First-principles data

InGa3O6 in Pc was studied in DFT (LDA) (remark: doubtful: it includes the strain energy of another functional's geometry), where its excess enthalpy over a mechanical mixture of Pbcn In2O3 and Pbcn Ga2O3 equals 15.54 meV per atom.